clean α-Al2O3(0001), C atom (bonded to 3 H and Al, and to Al of the surface; one of 3 alike) of intact adsorbed AlMe3, surface concentration Γ = 0.73 nm⁻² by HSE06 ΔSCF on r²SCAN+rVV10 geometries (remark: its lab check passed, but had no case like this; at best metastable, as a reacted form is lower) -> binding energy Eb of the carbon 1s level with respect to the vacuum level of the surface without adsorbates (calibrated to one measured line) 289.60 eV
gaseous [ZnF2]2, name: zinc difluoride dimer by ωB97M-V without VV10//ωB97X-D3(BJ) -> μ 0.00 D
the gas-phase dissociative electron attachment e⁻ + Ru(EtCp)Me(CO)2 → RuMe(CO)2 + EtCp⁻ by r²SCAN-D4//ωB97X-D3(BJ) (remark: not checked against measurements) -> thermodynamic energy threshold E_thr at 0 K 2.46 eV
an isolated pair of neutral V and Tl atoms, lowest electronic state found, head-on collision, by centre-of-mass energy by scalar-relativistic CCSD(T) (remark: not checked against measurements; lacks spin-orbit coupling, which matters here) -> turning-point distance for a collision energy of 1 eV 2.146 Å, turning-point distance for a collision energy of 3 eV 1.980 Å, turning-point distance for a collision energy of 10 eV 1.728 Å, turning-point distance for a collision energy of 30 eV 1.455 Å, turning-point distance for a collision energy of 100 eV 1.147 Å
otherwise H-covered Si(001)-2×1, band of the rock of CH3 bonded to Ge (2 modes per cell) at the reacting site after the step SiH3CH3(g) → SiH3* + CH3* (at neighbouring atoms of two dimers in one row (bare Ge and bare Ge)), 2.4 nm² cell by rev-vdW-DF2 (remark: the product may have lower forms) -> intensity-weighted ⟨ν̃_harm⟩ 771 1/cm
H-doped bcc Mo Σ75 (3 -4 0)/(2 -11 10) 52.2° asymmetric GB, lowest-energy configuration found, 1.34 solute atoms/nm² by LAK + Landauer transport (remark: the same calculation in r2SCAN missed its lab check on pure metals' clean boundaries) -> solute-induced increase in specific grain boundary resistance 0.012 fΩ m², RA 1.01 fΩ m², 1 − T̄ for electrons incident from the (3 -4 0) grain (T̄ = mean transmission probability) 53.8 %, 1 − T̄ for electrons incident from the (2 -11 10) grain (T̄ = mean transmission probability) 53.1 %, Landauer conductance per unit area 0.5289 ×10¹⁵ S/m²
alpha-quartz SiO2 in P3221, interstitial N, charge 0, spin 1/2, about C1 symmetry, nucleus: Si with 4 O at 1.61 Å, 4.23 Å from the atom with the most spin by HSE06 -> ∫(ρ↑ − ρ↓) dV over the atom's Voronoi cell 0.000 electrons
cubic diamond (carbon), fluorine on a lattice site, Q = -2, S = 1/2, point group ~Cs by r²SCAN on HSE06 geometries -> total spin population on the C atoms 0.94 electrons, total spin population on the F atoms 0.07 electrons
amorphous oxide of In and Zn in the atomic ratio 1:3, In atom (neighbours O at 2.12, 2.12, 2.15 and 2.36 Å; nearest metal Zn at 2.91 Å; 1.93 Å from the defect) with the most spin in its sphere at an O vacancy (charge +1; the missing O was bonded to 1 In and 3 Zn; nearest metals In at 1.9 Å, Zn at 2.0 Å, Zn at 2.1 Å, Zn at 2.3 Å and Zn at 3.4 Å) by r²SCAN (remark: not checked against measurements; a learned potential made the glass; it may ionize in a larger cell; this method's Ga and In couplings were 30 to 70% too small in two measured radicals; the isotropic part lacks core polarization; this form is never the stable one in HSE06) -> isotropic hyperfine parameter a for In-115 3084 MHz, principal hyperfine parameter Aii of ¹¹⁵In (smallest in magnitude) 3010 MHz, principal ¹¹⁵In hyperfine coupling constant of intermediate magnitude 3013 MHz, ¹¹⁵In hyperfine coupling tensor principal component (largest in magnitude) 3228 MHz
ruthenium in P6₃/mmc, off-center F on the Ru site by r²SCAN (remark: another form has nearly the same energy) -> ΔV_rel, 216-site supercell -0.1 Å³, nearest defect atom–Ru distance 2.26 Å, displacement of the F defect atom from its site center 0.67 Å, net atomic charge of the F defect atom from Bader analysis -0.70 e
Al3Sc(111) slab with Al/Sc termination carrying adsorbed Al(acac)(CH3)2, acac: acetylacetonate by r²SCAN+rVV10//rev-vdW-DF2 (remark: the same calculation in rev-vdW-DF2 missed its lab check) -> binding energy to the surface (negative if bound) -1.59 eV, formation energy taking Al(s), CH4(g), H2O(g) and H2(g) as the reference states 3.78 eV
dissociative electron attachment to gas-phase TiHF2 yielding TiF2⁻ + H by B2GP-PLYP-D3(BJ)//ωB97X-D3(BJ) (remark: not checked against measurements) -> thermodynamic energy threshold E_thr at 0 K 1.69 eV
reaction CH2CHC(O)CHCHC* + O* → CH2CHC(O)CHCC* + OH* on the Rh(211) surface by optB88-vdW//rev-vdW-DF2 (remark: not checked against measurements) -> ΔEr (each adsorbed species calculated separately) 0.12 eV
a-SiBCN containing 8 at.% H (Si28B24N54C8H10 cell), reaction Si-N + H2 → Si-H + H-N of one molecule with one Si-N bond, single representative site, r(Si–N) = 1.74 Å, 4 N on the attacked Si, 1 B + 2 Si on the leaving N, angles to the bond 116°/121° by transition-state theory on r²SCAN+rVV10 (remark: not checked against measurements; the glass is a bond-switching model; other bonds change too; this glass's gap and easiest reactions may be those of defects; the attacked bond doesn't fully break; no tunnelling or back reaction) -> log10 of the rate constant in s⁻¹ from the pre-reaction complex at 400 °C -1.2, decadic logarithm of the rate in s⁻¹, normalised per bond, with the dissolved molecules in equilibrium with 1 bar of gas at 400 °C -10.8, log10 of the rate constant in s⁻¹ from the pre-reaction complex at 900 °C 4.3, decadic logarithm of the rate in s⁻¹, normalised per bond, with the dissolved molecules in equilibrium with 1 bar of gas at 900 °C -3.5
hydroxylated monoclinic HfO2(-111), with 2.3 terminal OH and 2.3 bridging OH per nm², surface Hf atom (bonded to 6 O and H, and to C of the adsorbate; 1.8 Å below the adsorbate-free surface's top heavy atom) beside intact adsorbed AlMe2(OiPr), coverage 0.76 per nm² by HSE06 ΔSCF on r²SCAN+rVV10 geometries (remark: its lab check passed, but had no case like this; less sure for a transition metal in a compound) -> binding energy offset of the hafnium 4f7/2 photoemission peak from the substrate's own peak 0.11 eV
dissociative attachment process e + WI6 → I⁻ + WI5 in the gas phase by B2GP-PLYP-D3(BJ)//ωB97X-D3(BJ) (remark: not checked against measurements; the neutral has a lower form) -> thermodynamic energy threshold E_thr at 0 K -1.74 eV